First-principles data

1. InSc4YN6 in No. 164, point defect C(N) (next to 3 Sc and 3 Y), 1 in 18: DFT (r2SCAN) lattice parameter a 3.261 angstrom, lattice parameter c 15.89 angstrom, average nearest-neighbor distance at the 6-coordinate dopant site 2.356 angstrom, change in average atomic volume 0.679 %
2. Al4Ba3(100) surface in No. 71, 11.4 Å film: hybrid DFT (HSE06) (remark: doubtful: it includes the strain energy of another functional's geometry) surface energy σ 0.72 J/m^2
3. KPrTe4 in P4/nbm: GAM mean density of states in a window of roughly ±0.4 eV centred on EF 1.419 states/eV per atom, largest atomic spin magnetic moment 2.262 Bohr magnetons
4. NH4At(110) surface in No. 215, 12.3 Å film: HISS electron affinity (EA) 2.16 eV
5. Zn2Ba2GeSi in No. 187: DFT (PBEsol) V/N 26.4 Å3/atom
6. GaInSe2 in No. 44, ultrathin sheet, 1 layer: DFT (LDA) E_vac − E_VBM 5.82 eV
7. Sn4S3Se4Te in R3m, neutral Se interstitial, 24-atom cell, from the pure elements: r2SCAN+SOC (remark: doubtful: it includes the strain energy of another functional's geometry) E_form 1.57 eV
8. Ga2CoFe4(0001) surface in No. 166, 5.8 Å film: DFT (PBEsol) calculated energy band gap 0.00 eV
9. Ti2Te3 in No. 148, point defect I(Te), 1 in 18: hybrid DFT (HSE06) substitution energy E_sub 0.45 eV
10. Ru3Co2Ni2 in R-3m, (0001) surface, 14.3 Å film: DFT (PBEsol) mean density of states in a window of roughly ±0.2 eV centred on EF 1.494 states/eV per atom, electron spin polarization in an energy window around EF -8.92 %, largest atomic spin magnetic moment 0.941 Bohr magnetons
11. Sn3La4 in No. 220, neutral point defect Vac(La), 28-atom cell: hybrid DFT (HSE06) mean density of states in a window of roughly ±0.4 eV centred on EF 0.534 states/eV per atom
12. SnRu3Sc2 in No. 164, point defect Fe(Ru) (next to 6 Sc and 2 Sn), 1 in 18: DFT (PBEsol) substitution energy E_sub 0.80 eV